amorphous InGaZnO4 (cooled at 270 K/ps), Ga atom (bonded to 5 O; 3.38 Å from the defect) at interstitial H (charge -1; as H on metal; nearest metals Ga at 1.7 Å, In at 2.0 Å, In at 2.7 Å, Ga at 3.1 Å and Ga at 3.1 Å) by r2SCAN (remark: not checked against measurements; a learned potential made the glass; usually not the lowest form at this charge; without the cell's charged background, about 0.2 eV higher per unit of positive charge; with the core hole its sign may differ) -> initial-state gallium 1s core-electron binding energy minus its mean value in the film without defects 0.01 eV, initial-state Ga 1s core-level binding energy shift relative to the same atom in the defect-free structure -0.06 eV